Calculated properties

Calculations on BaPtP2 [P2/m] with r2SCAN yield an imaginary part of the interband dielectric function at 0.5 eV of 3.6, an imaginary part of the interband dielectric function at 0.75 eV of 3.3, an imaginary part of the interband dielectric function at 1 eV of 2.9, an imaginary part of the interband dielectric function at 1.25 eV of 4.5, an imaginary part of the interband dielectric function at 1.5 eV of 10 and an imaginary part of the interband dielectric function at 2 eV of 16. Calculations on hexagonal Ba5SrIn3 [P6_3/mcm] with r2SCAN yield an imaginary part of the interband dielectric function at 0.5 eV of 32, an imaginary part of the interband dielectric function at 0.75 eV of 20, an imaginary part of the interband dielectric function at 1 eV of 15, an imaginary part of the interband dielectric function at 1.25 eV of 21, an imaginary part of the interband dielectric function at 1.5 eV of 20 and an imaginary part of the interband dielectric function at 2 eV of 11. With r2SCAN, we obtain for trigonal ordered Ta1.5Nb0.5GaC [P3m1] an imaginary part of the interband dielectric function at 0.5 eV of 28, an imaginary part of the interband dielectric function at 0.75 eV of 25, an imaginary part of the interband dielectric function at 1 eV of 23, an imaginary part of the interband dielectric function at 1.25 eV of 22, an imaginary part of the interband dielectric function at 1.5 eV of 22 and an imaginary part of the interband dielectric function at 2 eV of 16. With r2SCAN, we obtain for monoclinic Pt3Ag4 [C2/m] an imaginary part of the interband dielectric function at 3 eV of 11 and an imaginary part of the interband dielectric function at 5 eV of 4.8. With r2SCAN, we obtain for monoclinic Cu5Au6In [P2/m] an imaginary part of the interband dielectric function at 0.5 eV of 86, an imaginary part of the interband dielectric function at 0.75 eV of 29, an imaginary part of the interband dielectric function at 1 eV of 11, an imaginary part of the interband dielectric function at 1.25 eV of 5.6, an imaginary part of the interband dielectric function at 1.5 eV of 3.4 and an imaginary part of the interband dielectric function at 2 eV of 4.7. With r2SCAN, we obtain for monoclinic Hf3Cu2Al4 [C2/m] an imaginary part of the interband dielectric function at 3 eV of 14 and an imaginary part of the interband dielectric function at 5 eV of 12. With r2SCAN, we obtain for orthorhombic SrPd3Al2 [Cmcm] an imaginary part of the interband dielectric function at 3 eV of 7.0 and an imaginary part of the interband dielectric function at 5 eV of 4.7. With r2SCAN, we obtain for hexagonal Sc2Au [P-62m] an imaginary part of the interband dielectric function at 0.5 eV of 43, an imaginary part of the interband dielectric function at 0.75 eV of 34, an imaginary part of the interband dielectric function at 1 eV of 37, an imaginary part of the interband dielectric function at 1.25 eV of 31, an imaginary part of the interband dielectric function at 1.5 eV of 24 and an imaginary part of the interband dielectric function at 2 eV of 11. Calculations on monoclinic Y4PtAsSe2 [P2/m] with r2SCAN yield an imaginary part of the interband dielectric function at 3 eV of 8.2 and an imaginary part of the interband dielectric function at 5 eV of 8.7. Calculations on orthorhombic CaMg12Zn5 [Immm] with r2SCAN yield an imaginary part of the interband dielectric function at 0.5 eV of 130, an imaginary part of the interband dielectric function at 0.75 eV of 81, an imaginary part of the interband dielectric function at 1 eV of 62, an imaginary part of the interband dielectric function at 1.25 eV of 46, an imaginary part of the interband dielectric function at 1.5 eV of 30 and an imaginary part of the interband dielectric function at 2 eV of 16. With r2SCAN, we obtain for tetragonal Pd12In3Bi [P4/mmm] an imaginary part of the interband dielectric function at 3 eV of 11 and an imaginary part of the interband dielectric function at 5 eV of 5.2. With r2SCAN, we obtain for monoclinic Hf3Cu2Ga4 [C2/m] an imaginary part of the interband dielectric function at 3 eV of 14 and an imaginary part of the interband dielectric function at 5 eV of 13.